Simulation summary

When CaPd3Cu8 (P3m1) is calculated with DFT-r2SCAN, the electronic DOS at the Fermi energy is 0.34 per eV per atom.
When ZrPdZn (Immm) is calculated with DFT-r2SCAN, the electronic DOS at the Fermi energy is 0.56 per eV per atom.
We ran r2SCAN+rVV10 on Nb2NiTe5 (Cmcm) and found that its electronic DOS at the Fermi energy is 0.24 per eV per atom.
We ran DFT-r2SCAN on SrLaCuSi3 (Fmmm) and found that its electronic DOS at the Fermi energy is 0.44 per eV per atom.
We ran DFT-r2SCAN on EuCu2Sb2 (P4/nmm) and found that its electronic DOS at the Fermi energy is 0.41 per eV per atom.
We ran DFT-r2SCAN on WMo14Cr (P4/mmm) and found that its electronic DOS at the Fermi energy is 0.50 per eV per atom.
When Sc2RhGa3 (P63/mmc) is calculated with DFT-r2SCAN, the electronic DOS at the Fermi energy is 0.25 per eV per atom.
When Ti3NbMn (C2/m) is calculated with DFT-r2SCAN, the electronic DOS at the Fermi energy is 0.92 per eV per atom.
When Ba2Rh3AgBi4 (P-4m2) is calculated with r2SCAN+rVV10, the electronic DOS at the Fermi energy is 0.63 per eV per atom.
We ran r2SCAN+U on Ba2BiCu4O8 (Cmmm) and found that its electronic DOS at the Fermi energy is 0.16 per eV per atom.
We ran DFT-r2SCAN on HfFe3Zn9 (C2/m) and found that its electronic DOS at the Fermi energy is 0.38 per eV per atom.
We ran DFT-r2SCAN on TiNiGa (P-6m2) and found that its electronic DOS at the Fermi energy is 0.48 per eV per atom.
When ZrZn2Ga3 (Cmmm) is calculated with DFT-r2SCAN, the electronic DOS at the Fermi energy is 0.23 per eV per atom.
We ran DFT-r2SCAN on ScCo2Ni4 (I4/mmm) and found that its electronic DOS at the Fermi energy is 1.11 per eV per atom.
When La3PdAu2 (Cmmm) is calculated with DFT-r2SCAN, the electronic DOS at the Fermi energy is 0.81 per eV per atom.
We ran r2SCAN+rVV10 on PtAu2Bi6 (P-31m) and found that its electronic DOS at the Fermi energy is 0.45 per eV per atom.
We ran DFT-r2SCAN on TiW2 (Fmmm) and found that its electronic DOS at the Fermi energy is 0.84 per eV per atom.
We ran r2SCAN+rVV10 on Sr2Pd2As (C2/m) and found that its electronic DOS at the Fermi energy is 0.43 per eV per atom.
We ran DFT-r2SCAN on V7Mo (R-3m) and found that its electronic DOS at the Fermi energy is 1.27 per eV per atom.
When LaIr2Al3 (C2/m) is calculated with DFT-r2SCAN, the electronic DOS at the Fermi energy is 0.47 per eV per atom.
We ran r2SCAN+rVV10 on YCoB (P4/nmm) and found that its electronic DOS at the Fermi energy is 0.43 per eV per atom.
We ran DFT-r2SCAN on HoPd2Si (Pnma) and found that its electronic DOS at the Fermi energy is 0.33 per eV per atom.
When Nb14RuPd (Cmmm) is calculated with DFT-r2SCAN, the electronic DOS at the Fermi energy is 0.92 per eV per atom.
We ran r2SCAN+rVV10 on Sc5SbTe5 (C2/m) and found that its electronic DOS at the Fermi energy is 0.41 per eV per atom.
When SrScGa (P4/nmm) is calculated with DFT-r2SCAN, the electronic DOS at the Fermi energy is 0.45 per eV per atom.
When Mg4Ga2Bi (I-4m2) is calculated with DFT-r2SCAN, the electronic DOS at the Fermi energy is 0.23 per eV per atom.
We ran DFT-r2SCAN on YNi2Ga3 (P6/mmm) and found that its electronic DOS at the Fermi energy is 0.38 per eV per atom.
We ran DFT-r2SCAN on Sc2ZrAl3 (Imma) and found that its electronic DOS at the Fermi energy is 0.63 per eV per atom.
We ran r2SCAN+rVV10 on NbWTe4 (Cm) and found that its electronic DOS at the Fermi energy is 0.38 per eV per atom.
We ran DFT-r2SCAN on LaIn2 (Fd-3m) and found that its electronic DOS at the Fermi energy is 0.66 per eV per atom.
We ran DFT-r2SCAN on TiSe (titanium monoselenide) (P-6m2) and found that its electronic DOS at the Fermi energy is 0.17 per eV per atom.
When Fe3Al2Si4 (Cmcm) is calculated with DFT-r2SCAN, the electronic DOS at the Fermi energy is 0.17 per eV per atom.